r2SCAN+rVV10+SOC predicts that a neutral Ge-on-Rh antisite (GeRh) in Y$_3$RhGe$_3$ (#2) (simulation box of 28 atoms) has a near-Fermi-level density of states (DOS, window half-width ≈ 0.4 eV) of 0.500 states/eV per atom. PBEsol+DMFT predicts that a neutral C vacancy in Ti2CF2 (P-3m1) (35-atom cell) has a maximum long-time d-shell magnetic moment in the paramagnetic phase of 0.266 μ_B and a maximum short-time (τ = 0) d-shell moment of 1.522 μ_B.